- Bi2CdK2Sn in P3m1: PET-MAD-S 1.6 (machine-learned potential) lowest zone-center optical phonon frequency (negative if imaginary) 23.28 1/cm
- AuSe2Y in R-3m: r2SCAN lowest zone-center optical phonon frequency (negative if imaginary) 53.20 1/cm
- B2 NiMn in Pm-3m, +4.5% uniaxial strain along [111]: r2SCAN lowest zone-center optical phonon frequency (negative if imaginary) 220.5 1/cm
- LaSr in P-3m1: HSE06 lowest zone-center optical phonon frequency (negative if imaginary) 28.00 1/cm
- Li2Ga2S3Se in C2: HISS lowest zone-center optical phonon frequency (negative if imaginary) 103.2 1/cm
- Br2CaZn in R-3m: PBEsol lowest zone-center optical phonon frequency (negative if imaginary) -26.18 1/cm, average ε_∞ 3.443, direction-averaged n(0) 1.855, Δn (n_e − n_o) -0.131
- AuCuTi in I4mm: PBEsol lowest zone-center optical phonon frequency (negative if imaginary) 151.3 1/cm
- CoNi2 in I4/mmm, (001) plane strained biaxially by +1%: r2SCAN lowest zone-center optical phonon frequency (negative if imaginary) 184.6 1/cm
- BPd2 in Pnnm: HSEsol lowest zone-center optical phonon frequency (negative if imaginary) 106.5 1/cm
- BaCaAg2AsP in C2/m: MACE-MPA-0 (machine-learned potential) lowest zone-center optical phonon frequency (negative if imaginary) 51.07 1/cm
- GeMoN4Na2 in I-4: r2SCAN lowest zone-center optical phonon frequency (negative if imaginary) 128.7 1/cm
- K2O3Te in Cc: r2SCAN lowest zone-center optical phonon frequency (negative if imaginary) 54.17 1/cm, average ε_∞ 2.769, direction-averaged n(0) 1.664
- AuZn4Zr in P6/mmm, (11-20) plane strained biaxially by +0.8%: PBEsol lowest zone-center optical phonon frequency (negative if imaginary) 66.21 1/cm
- Na2CuPS4 in I-4, on the lattice of Ag2CuPS4: PBEsol lowest zone-center optical phonon frequency (negative if imaginary) -49.46 1/cm, average ε_∞ 5.487, direction-averaged n(0) 2.342, Δn (n_e − n_o) 0.220
- ordered Mg0.5Cd0.5SiP2 in I-4: PBEsol lowest zone-center optical phonon frequency (negative if imaginary) 82.49 1/cm, average ε_∞ 9.947, direction-averaged n(0) 3.154
- In2PbSn in I-4m2, -2% [010] uniaxial strain: r2SCAN lowest zone-center optical phonon frequency (negative if imaginary) 42.78 1/cm